{"compound": "Ga2AlBAs4 (11-20)", "space_group": "R3m, No. 160", "system": "slab thickness = 3.9 Å", "method": "BEEF-vdW", "conduction band minimum below the vacuum level [eV]": 3.94}
{"compound": "SnAs", "space_group": "R3m, No. 160", "system": "freestanding sheet, number of layers: 2", "method": "HSEsol+SOC", "conduction band minimum below the vacuum level [eV]": 4.27}